Simulation summary

TM predicts that Sr-site K (12-fold site) in Sr2Ta2O7 [Cmcm] (site fraction 1/8) (remark: doubtful: it includes the strain energy of another functional's geometry) has a substitution energy of 4.5 eV.
DFT-PBEsol gives Ca2MgTeS2 [Immm] a hole mass (harmonic mean over directions) of 0.395 m_e, a median energy of the optical transitions of 5.401 eV, a shear modulus (Hill average) of 33.46 GPa, a Young's modulus (Hill average) of 83.60 GPa, a highest zone-centre vibration of the computed cell of 236.3 cm⁻¹ and a Poisson's ratio (Hill average) of 0.249.
DFT-PBEsol predicts that the (10-10) facet of Sc3Pd2Ni [P-3m1] (3.9 Å slab) (remark: doubtful: this method may have relaxed the cell to another structure than the given one) has a surface energy of 1.5 J/m2.
DFT-r2SCAN gives SrPt2CuGa [I-4m2] a density of states within about 0.2 eV of the Fermi level of 0.400 states/eV per atom.
r²SCAN+D4 predicts that a neutral Cd vacancy (site 2 of 2) in Cd2HgZn2S5 [Cm] (30-atom cell) has a calculated widest gap near the Fermi level of 1.553 eV and a calculated gap between filled and empty levels of 0.000 eV.
r²SCAN+SOC predicts that the (100) facet of V4NiGa [Cmmm] (7.8 Å slab) has a calculated band gap of 0.0 eV.
MACE-MPA-0 (machine-learned potential) gives a neutral vacancy on the Co sublattice (site 5 of 5) in IrCo14Ni [P4/mmm] (32-atom simulation cell, with respect to the elemental phases) a formation energy of 1.8 eV.
r²SCAN+D3(BJ) predicts that In3GaTeSe3 [Pm] has a formation energy of -0.6 eV/atom.
SevenNet-l3i5 (machine-learned potential) predicts that Ag3Sn4 [C2/m] has a volume of 24 Å³/atom.
DFT-r2SCAN predicts that a neutral N vacancy (site 3 of 4) in YSc4GaN6 [P2/m] (24-atom cell, from the pure elements) has a formation energy of 4.5 eV.
DFT-PBEsol gives B-site C in Li2B2S5 [Cmcm] (site fraction 1/8) (remark: doubtful) a calculated widest gap near the Fermi level of 1.449 eV.
DFT-r2SCAN gives MnCoO4 [Imma] a density of states within about 0.4 eV of the Fermi level of 0.216 states/eV per atom, a spin polarisation near the Fermi level of -90.77 % and a largest spin moment on one atom of 2.649 μB.